First-principles data

* diffusion of the pair of substitutional Mn and a vacancy on Ru sites along the Σ5 (310)[001] symmetric tilt grain boundary in CsCl-type RuAl: r2SCAN (remark: not checked against measurements) energy change on moving the defect from bulk RuAl to the boundary (negative if energetically favourable) -0.99 eV